According to rVV10, titanium telluride (Ti₃Te₄) (R3̄m, no. 166) has a compression modulus of 35 GPa.
According to PET-OMat-S (machine-learned potential), Ta5Cu (Cmmm) has a compression modulus of 181 GPa.
At the DFT-PBEsol level, KHf2N3 (P-3m1) shows a compression modulus of 143 GPa.
At the DFT-PBEsol level, lanthanum cadmium copper silicide (La₂CdCuSi₂) (P6̄m2, no. 187) shows a compression modulus of 79 GPa.
According to SevenNet-l3i5 (machine-learned potential), BaPtZn (P63/mmc) has a compression modulus of 54 GPa.
At the DFT-PBEsol level, Sc2Cd (P63/mmc) shows a compression modulus of 70 GPa.
At the PET-OMAD-S (machine-learned potential) level, the Cd-Hf-Zn compound Cd₂HfZn₃ (P4/mmm, no. 123) shows a compression modulus of 84 GPa.
At the DFT-PBEsol level, BaRhAg2 (R-3m) shows a compression modulus of 57 GPa.
According to MACE-MPA-0 (machine-learned potential), the Hf-Sc-Cu compound HfScCu (P4/nmm, no. 129) has a compression modulus of 74 GPa.
At the DFT-PBEsol level, barium calcium lead sulfide (Ba₂CaPb₃S₆) (C2/m, no. 12) shows a compression modulus of 53 GPa.
According to DFT-PBEsol, GeO₂ (P1, no. 1) has a compression modulus of 31 GPa. As measured, GeO2 (rutile, P42/mnm) has a bulk modulus of 258 GPa (K' assumed 7).
At the DFT-PBEsol level, CaMgLaWO₆ (Cm, no. 8) shows a compression modulus of 140 GPa.